We ran DFT (LDA) on N-site P (next to 3 Hf and 3 V) in HfV3Ga2N2 (space group P3m1, trigonal) (1 of 8 replaced) (remark: doubtful: it includes the strain energy of another functional's geometry) and found that its substitutional energy is 3.9 eV.
When O-site As (next to 1 Bi and 2 Mg) in MgBi2O4 (space group C2/m, monoclinic) (1 of 16 replaced) is calculated with optB86b-vdW, the net spin magnetic moment per cell is 0.999 Bohr magnetons and the largest local spin magnetic moment μ_spin is 0.306 Bohr magnetons.
When a Co2Pt(110) slab (space group I4/mmm, tetragonal) (thickness t = 5.6 Å) is calculated with MEAM (force field), the surface formation energy is 2.3 J/m2.
When the (110) surface of HgZn2S3 (space group P21) (3.8 Å film) is calculated with HISS, the calculated bandgap energy is 3.7 eV.
We ran PBEsol+DMFT on a FeRh2Pt(100) slab (space group I-4m2, tetragonal) (thickness t = 5.7 Å) and found that its largest paramagnetic-state d-shell local moment at long times is 2.924 Bohr magnetons and its maximum short-time (τ = 0) d-shell moment is 3.057 Bohr magnetons.
We ran hybrid DFT (HSE06) on a Ba2MgP2(100) slab (space group Cmc21, orthorhombic) (thickness t = 4.4 Å) and found that its calculated Eg^dir is 1.559 eV.
We ran SCAN+rVV10 on neutral interstitial O in CrAs2 (space group Pnn2, orthorhombic) (36-atom supercell, As-rich conditions) (remark: doubtful: it includes the strain energy of another functional's geometry) and found that its formation energy E_f is -0.6 eV.
We ran r²SCAN+D3(BJ) on a sheet of Zr2TaS6 (space group C2/m) (2 layers) and found that its cleaving energy is 0.4 J/m2.
When a Cs2CuAuI6(100) slab (space group I4/mmm, tetragonal) (thickness t = 4.0 Å) is calculated with PET-OMat-S+D3(BJ) (machine-learned potential), the surface formation energy is 0.2 J/m2.
We ran r²SCAN+SOC on the (001) surface of LaRh4Sn6 (space group I-42m) (14.4 Å film) (remark: doubtful: it includes the strain energy of another functional's geometry) and found that its surface formation energy is 1.1 J/m2.
When Li2TlAsSe2S2 (space group Fmm2, orthorhombic) is calculated with DFT (LDA), the volume is 22 Å^3/atom.
We ran DFT-PBEsol on a neutral S monovacancy in Zr5Sb3S (space group P-31m, trigonal) (54 atoms per supercell) and found that its density of electronic states g(E) within roughly 0.4 eV on either side of the Fermi level is 0.544 states/eV per atom.
We ran hybrid DFT (HSE06) on Se-site Br (next to 4 Ca) in BaCa2MgSe4 (space group Cmcm, orthorhombic) (1 of 16 replaced) and found that its calculated width of the largest electronic gap close to EF is 2.805 eV and its calculated gap between the highest occupied and lowest unoccupied levels is 0.000 eV.
We ran vdW-DF-C09 on a neutral Zr antisite on the Pd site in LiZrPdIn (space group F-43m, cubic) (32 atoms per supercell) (remark: doubtful: the moment doesn't fit the electron count, so bands are partly filled on this k-mesh) and found that its net spin magnetic moment per cell is 3.437 Bohr magnetons and its largest local spin magnetic moment μ_spin is 1.012 Bohr magnetons.
We ran hybrid DFT (HSE06) on a SrCa2Mg2Ga2(11-20) slab (space group R-3m, rhombohedral) (thickness t = 4.8 Å) and found that its calculated bandgap energy is 0.0 eV.
When the (110) surface of TaNbWRu (space group F-43m) (6.7 Å film) is calculated with TASK, the work function is 4.3 eV.
When a neutral Ge antisite on the Ru site in LaNiRuGe2 (space group I-4m2, tetragonal) (25-atom supercell, elemental reference states) is calculated with hybrid DFT (HSE06) (remark: doubtful: it includes the strain energy of another functional's geometry), the formation energy E_f is 1.3 eV.
We ran DFT-PBEsol on a CsVI3(10-10) slab (space group P63/mmc, hexagonal) (thickness t = 6.9 Å) (remark: not the ground state) and found that its VBM depth below vacuum is 2.9 eV.
We ran r²SCAN+D3(BJ) on a ZrPdSn(11-20) slab (space group P63/mmc, hexagonal) (thickness t = 9.3 Å) and found that its work function is 4.4 eV.
We ran N12 on a thin (10-11)-oriented layer of SiO2 (about 14 Å thick, with sulfur in place of the outermost oxygen) and found that its VBM depth below vacuum is 6.3 eV.
We ran r²SCAN+rVV10 on a HfCo6Si6(10-11) slab (space group P6/mmm, hexagonal) (thickness t = 11.0 Å) and found that its surface formation energy is 2.5 J/m2.
We ran DFT (r2SCAN) on NpSi2 (space group C2/c) and found that its density of electronic states g(E) within roughly 0.4 eV on either side of the Fermi level is 0.708 states/eV per atom and its largest local spin magnetic moment μ_spin is 3.659 Bohr magnetons.
We ran r²SCAN+rVV10 on a neutral O monovacancy (6-fold site) in Mg6AlO8 (space group Fm-3m, cubic) (60-atom supercell, elemental reference states) and found that its formation energy E_f is 2.1 eV.
When benitoite-type BaSi4O9 is calculated with r²SCAN+rVV10, the heat of formation is -3.2 eV/atom.